Calculated properties

Within DFT-LDA, As2SbSn4 (I-42m) is found to have a near-Fermi-level density of states (DOS, window half-width ≈ 0.4 eV) of 0.349 states/eV per atom.
Within HSE06 hybrid DFT, substitutional N on the O site in CaIrO3 (P6322) (site fraction 1/18) is found to have a near-Fermi-level density of states (DOS, window half-width ≈ 0.4 eV) of 0.248 states/eV per atom.
Within HISS, Hf10MoGe5 (Amm2) (far pair) is found to have a near-Fermi-level density of states (DOS, window half-width ≈ 0.4 eV) of 0.471 states/eV per atom.
A neutral Ni antisite on the As site in As2Ni4Y (P42/mnm) (28-atom host supercell) was studied in r2SCAN meta-GGA, where its near-Fermi-level density of states (DOS, window half-width ≈ 0.4 eV) equals 0.819 states/eV per atom.
Within DFT (PBEsol), substitutional Ge on the As site (site 2 of 4) in As6Mn4S3 (R3m) (site fraction 1/12) is found to have a near-Fermi-level density of states (DOS, window half-width ≈ 0.4 eV) of 0.465 states/eV per atom.
Substitutional Bi on the Sn site in C2Nb4PSn (P-6m2) (site fraction 1/4) was studied in HSE06 hybrid DFT, where its near-Fermi-level density of states (DOS, window half-width ≈ 0.4 eV) equals 0.364 states/eV per atom.
Within r2SCAN meta-GGA, A15 GeNb3 is found to have a near-Fermi-level density of states (DOS, window half-width ≈ 0.4 eV) of 1.062 states/eV per atom.
Within r²SCAN+SOC, a neutral Zr-on-Ag antisite in Zr4PtAg (P4/mmm) (24-atom cell) is found to have a near-Fermi-level density of states (DOS, window half-width ≈ 0.4 eV) of 0.763 states/eV per atom.